Calculated properties

We ran DFT-r2SCAN on an In atom (bonded to 5 O; to 6 O without the defect; 2.37 Å from the defect) at an O vacancy (charge +2; the missing O was bonded to 1 In, 1 Ga and 2 Zn; nearest metals In at 2.4 Å, Zn at 2.4 Å, Ga at 2.6 Å, Zn at 3.0 Å and Zn at 3.2 Å) in a-InGaZnO₄ cooled at a rate of 270 × 10¹² K/s (remark: not checked against measurements; a learned potential made the glass; without the cell's charged background, about 0.2 eV higher per unit of positive charge; with the core hole its sign may differ) and found that its In 1s binding energy shift in the initial-state approximation, relative to the In mean in the pristine film is -0.53 eV and its In 1s binding energy shift in the initial-state approximation, relative to the same atom without the defect is 0.40 eV.